Cu substituting for Ti at the Σ3 (112)[1-10] symmetric tilt grain boundary in rock-salt TiN, one solute atom per 0.88 nm² by r2SCAN (remark: not checked against measurements) => E_seg at the most stable segregation site, relative to a substitutional site in bulk TiN (negative if bound) -0.89 eV